Calculated properties

NaPd4Sn4(100) (I4/m) was studied in r2SCAN (remark: perhaps lowered by a distortion), where its surface energy per unit area equals 0.62 J m⁻².